- ordered AlP<sub>0.2</sub>As<sub>0.4</sub>Sb<sub>0.4</sub> (Cm): GGA-PBE mean electron effective mass 0.37 electron masses
- Pt<sub>5</sub>Ni<sub>3</sub>Ge<sub>2</sub>Si<sub>6</sub> (Pm), +1.5% uniaxial deformation along [100]: GGA-PBE calculated band gap 0.00 eV
- rock-salt LiCl (Fm-3m), at 3 GPa: GGA-PBE calculated smallest direct gap 6.896 eV [measured: LiCl (rock salt, Fm-3m) at ambient pressure: band gap = 9.4 eV (mostly low-temperature values)]
- LaLuO3 (Pnma): GGA-PBE density 8.033 g/cm³, mean distance to the nearest neighbour 2.257 Å, lattice constant a 6.050 Å, lattice constant b 8.454 Å, lattice constant c 5.850 Å, mean distance from the Lu site to its 6 nearest neighbours 2.237 Å